{"formula": "Hf6RuSn2", "sg": "P-62m", "xc": "DFT-r2SCAN", "Fermi-level density of states g(EF) in the presence of SOC [per eV per atom]": 0.80}
{"formula": "TlAg3Br2Cl6", "sg": "C2/m", "xc": "r2SCAN+rVV10", "Fermi-level density of states g(EF) in the presence of SOC [per eV per atom]": 0.15}
{"formula": "monoclinic Sr₂RuTaO₆", "sg": "C2/m, No. 12", "xc": "DFT-r2SCAN", "Fermi-level density of states g(EF) in the presence of SOC [per eV per atom]": 0.29}
{"formula": "orthorhombic La₂NiPtZn₄", "sg": "Amm2, No. 38", "xc": "DFT-r2SCAN", "Fermi-level density of states g(EF) in the presence of SOC [per eV per atom]": 0.43, "atomisation energy per atom including spin-orbit effects [eV atom⁻¹]": 3.49}
{"formula": "Ba14SrIr", "sg": "Imm2", "xc": "DFT-r2SCAN", "Fermi-level density of states g(EF) in the presence of SOC [per eV per atom]": 0.83}
{"formula": "tetragonal Y₂Pt₄InAl₃", "sg": "P4̄m2, No. 115", "xc": "DFT-r2SCAN", "Fermi-level density of states g(EF) in the presence of SOC [per eV per atom]": 0.51}
{"formula": "tetragonal Y₅Ir₂Zn", "sg": "I4/mcm, No. 140", "xc": "DFT-r2SCAN", "Fermi-level density of states g(EF) in the presence of SOC [per eV per atom]": 0.66, "atomisation energy per atom including spin-orbit effects [eV atom⁻¹]": 4.97}
{"formula": "tetragonal TaRh₄In₃", "sg": "P4/mmm, No. 123", "xc": "DFT-r2SCAN", "Fermi-level density of states g(EF) in the presence of SOC [per eV per atom]": 0.52}
{"formula": "orthorhombic Zr₃AuS", "sg": "Cmcm, No. 63", "xc": "DFT-r2SCAN", "Fermi-level density of states g(EF) in the presence of SOC [per eV per atom]": 0.85}
{"formula": "tetragonal La₂Ir₄SnSi₃", "sg": "P4̄m2, No. 115", "xc": "DFT-r2SCAN", "Fermi-level density of states g(EF) in the presence of SOC [per eV per atom]": 0.41}
{"formula": "tetragonal TaW₂Mo₅", "sg": "I4/mmm, No. 139", "xc": "DFT-r2SCAN", "Fermi-level density of states g(EF) in the presence of SOC [per eV per atom]": 0.46}
{"formula": "tetragonal Nb₂RuAu", "sg": "I4/mmm, No. 139", "xc": "DFT-r2SCAN", "Fermi-level density of states g(EF) in the presence of SOC [per eV per atom]": 0.75}
{"formula": "tetragonal Ti₂MnAu", "sg": "P4/mmm, No. 123", "xc": "DFT-r2SCAN", "Fermi-level density of states g(EF) in the presence of SOC [per eV per atom]": 0.58}
{"formula": "monoclinic YSc₃Te₂", "sg": "C2/m, No. 12", "xc": "r2SCAN+rVV10", "Fermi-level density of states g(EF) in the presence of SOC [per eV per atom]": 0.42}
{"formula": "cubic MnIrZnGa", "sg": "F4̄3m, No. 216", "xc": "DFT-r2SCAN", "Fermi-level density of states g(EF) in the presence of SOC [per eV per atom]": 0.31}
{"formula": "orthorhombic Pd₅Pt", "sg": "Cmmm, No. 65", "xc": "DFT-r2SCAN", "Fermi-level density of states g(EF) in the presence of SOC [per eV per atom]": 1.63}
{"formula": "rhombohedral YPt₂Zn", "sg": "R3̄m, No. 166", "xc": "DFT-r2SCAN", "Fermi-level density of states g(EF) in the presence of SOC [per eV per atom]": 0.37, "atomisation energy per atom including spin-orbit effects [eV atom⁻¹]": 4.90}
{"formula": "tetragonal La₂YFeSn", "sg": "P4/mmm, No. 123", "xc": "DFT-r2SCAN", "Fermi-level density of states g(EF) in the presence of SOC [per eV per atom]": 0.57}
{"formula": "tetragonal Mn₂Fe₂NiIrAl₂", "sg": "P4̄m2, No. 115", "xc": "DFT-r2SCAN", "Fermi-level density of states g(EF) in the presence of SOC [per eV per atom]": 0.61, "atomisation energy per atom including spin-orbit effects [eV atom⁻¹]": 4.58}
{"formula": "tetragonal TiPt₅Ga", "sg": "P4/mmm, No. 123", "xc": "DFT-r2SCAN", "Fermi-level density of states g(EF) in the presence of SOC [per eV per atom]": 0.37}
{"formula": "tetragonal TaNbGe₂As₂", "sg": "P4mm, No. 99", "xc": "DFT-r2SCAN", "Fermi-level density of states g(EF) in the presence of SOC [per eV per atom]": 0.30}
{"formula": "tetragonal SrAu₄Cd₂", "sg": "I4/mmm, No. 139", "xc": "DFT-r2SCAN", "Fermi-level density of states g(EF) in the presence of SOC [per eV per atom]": 0.24}
{"formula": "orthorhombic WCr₂B₄", "sg": "Immm, No. 71", "xc": "DFT-r2SCAN", "Fermi-level density of states g(EF) in the presence of SOC [per eV per atom]": 0.29, "atomisation energy per atom including spin-orbit effects [eV atom⁻¹]": 5.97}
{"formula": "rhombohedral AgAu₃Zn₄", "sg": "R3̄m, No. 166", "xc": "DFT-r2SCAN", "Fermi-level density of states g(EF) in the presence of SOC [per eV per atom]": 0.24}